First-principles data

| Formula | Symmetry | Method | Result |
|---|---|---|---|
| Y₂SrGeN₄ | #63 | r2SCAN | energy above hull 68 meV/atom; cohesive energy 5.41 eV/atom; density 5.51 g/cm³ |
| Hf₄C₂As | #63 | r2SCAN | interband ε2 (3 eV) 11; interband ε2 (5 eV) 9.6 |
| AuAgLaSi₂ | #119 | r2SCAN | mean Bader basin volume (La) 21.5 Å³; mean Bader basin volume (Ag) 18.6 Å³; mean Bader basin volume (Au) 22.8 Å³; mean Bader basin volume (Si) 17.6 Å³ |
| BaSrMgS3 | Pnma | r²SCAN+rVV10 | mean Bader charge (Ba) 1.47 e; mean Bader charge (Sr) 1.54 e; mean Bader charge (Mg) 1.66 e; mean Bader charge (S) -1.56 e |